Task: estimate the r2SCAN+rVV10//rev-vdW-DF2 result for the reaction of adsorbed TiI4 with adsorbed AlCl3 to give adsorbed AlCl3I and adsorbed TiI3 on Al-terminated γ-TiAl(110) (remark: the same calculation in rev-vdW-DF2 missed its lab check; the energy of spin polarization is rev-vdW-DF2's; an adsorbed state has a lower form, perhaps behind a barrier; DFT didn't follow the whole path; the slab's lower magnetic state isn't used).
Answer: activation barrier from the separately adsorbed reactants 0.08 eV

Task: estimate the r2SCAN+rVV10//rev-vdW-DF2 result for *CH$_{3}$NCCH$_{2}$ + *O → *CH$_{3}$NCCH + *OH on Ru(10$\bar{1}$1) (remark: the same calculation in rev-vdW-DF2 missed its lab check).
Answer: activation barrier from the separately adsorbed reactants 1.59 eV

Q: What does rev-vdW-DF2 give for the reaction Mo(N(CH3)2)2* + H* → Mo(N(CH3)2)* + HN(CH3)2* on Si-terminated hexagonal MoSi2(10-11) (remark: this method missed its lab check; a lower path, on which other bonds change too, may exist)?
A: The activation barrier from the separately adsorbed reactants is 1.63 eV.

Q: What does optB88-vdW//rev-vdW-DF2 give for the reaction Al(CH3)2Cl* + CuI* → Al(CH3)2ClI* + Cu* on Al-terminated θ-CuAl2(001) (remark: the same calculation in rev-vdW-DF2 missed its lab check; only an estimate, as no saddle converged)?
A: The activation barrier from the separately adsorbed reactants is 0.68 eV.